Computed values

r2SCAN+U gives MgV2O4 (I4_1/a) (remark: without LO-TO splitting) a highest zone-center phonon of 675 cm-1.